gas-phase dissociative electron attachment e⁻ + Ir(EtCp)(cod) → Ir(cod)⁻ + EtCp, cod: 1,5-cyclooctadiene by ωB97M-V//ωB97X-D3(BJ) (remark: not checked against measurements) -> thermochemical threshold at 0 K 4.74 eV
gas-phase dissociative electron attachment e⁻ + SiMe3(NH2) → SiMe2(NH2)⁻ + CH3 by r2SCAN-D4//ωB97X-D3(BJ) (remark: not checked against measurements) -> thermochemical threshold at 0 K 2.99 eV
gas-phase dissociative ionization e⁻ + YH(OMe)2 → YH(OMe)⁺ + OCH3 + 2 e⁻ by CCSD(T)//ωB97X-D3(BJ) (remark: not checked against measurements) -> thermochemical threshold at 0 K 10.79 eV
the gas-phase ion-pair formation e⁻ + ZrCpBr → ZrBr⁺ + Cp⁻ + e⁻ by ωB97M-V//ωB97X-D3(BJ) (remark: not checked against measurements) -> thermochemical threshold at 0 K 9.72 eV
the gas-phase dissociative ionization e⁻ + PtBr2(CO) → PtBr(CO) + Br⁺ + 2 e⁻ by CCSD(T)//ωB97X-D3(BJ) (remark: not checked against measurements; includes a large, rough spin-orbit shift) -> thermochemical threshold at 0 K 13.86 eV
gas-phase dissociative electron attachment e⁻ + SiEtF2 → SiEtF⁻ + F by ωB97M-V//ωB97X-D3(BJ) (remark: not checked against measurements) -> thermochemical threshold at 0 K 4.70 eV
the gas-phase dissociative ionization e⁻ + GaMe2(StBu) → GaMe(StBu) + CH3⁺ + 2 e⁻ by B2GP-PLYP-D3(BJ)//ωB97X-D3(BJ) (remark: not checked against measurements) -> thermochemical threshold at 0 K 12.86 eV
electron-impact ion-pair formation from gas-phase NiFCl giving NiF⁺ and Cl⁻ by CCSD(T)//ωB97X-D3(BJ) (remark: not checked against measurements) -> thermochemical threshold at 0 K 9.90 eV
reaction InH(NH2)(g) + e⁻ → InH⁺(g) + NH2⁻(g) + e⁻ by PBE0-D3(BJ)//ωB97X-D3(BJ) (remark: not checked against measurements) -> thermochemical threshold at 0 K 9.02 eV
fragmentation of gaseous W(C6H6) into W⁻ and C6H6 upon electron attachment by PBE0-D3(BJ)//ωB97X-D3(BJ) (remark: not checked against measurements; a ground state's spin is unsure) -> thermochemical threshold at 0 K 1.18 eV
the gas-phase dissociative electron attachment e⁻ + SiF(OEt) → SiF⁻ + OEt by CCSD(T)//ωB97X-D3(BJ) (remark: not checked against measurements; a structure keeps a stray imaginary mode) -> thermochemical threshold at 0 K 4.19 eV
gas-phase dissociative electron attachment e⁻ + AlF3(OMe2) → AlF2(OMe2)⁻ (as loosely held pieces) + F by r2SCAN-D4//ωB97X-D3(BJ) (remark: not checked against measurements) -> thermochemical threshold at 0 K 5.99 eV
gas-phase dissociative electron attachment e⁻ + AlEt2 → AlEt + C2H5⁻ by ωB97M-V//ωB97X-D3(BJ) (remark: not checked against measurements) -> thermochemical threshold at 0 K 1.79 eV
electron-attachment-induced fragmentation of vapor-phase GeFBr into GeBr⁻ and neutral F by PBE0-D3(BJ)//ωB97X-D3(BJ) (remark: not checked against measurements) -> thermochemical threshold at 0 K 3.83 eV
gas-phase dissociative ionization e⁻ + Nb(O)Me2 → Nb(O)Me⁺ + CH3 + 2 e⁻ by r2SCAN-D4//ωB97X-D3(BJ) (remark: not checked against measurements) -> thermochemical threshold at 0 K 10.22 eV
reaction BCl3(g) + e⁻ → BCl2(g) + Cl⁻(g) by B2GP-PLYP-D3(BJ)//ωB97X-D3(BJ) (remark: not checked against measurements) -> thermochemical threshold at 0 K 1.50 eV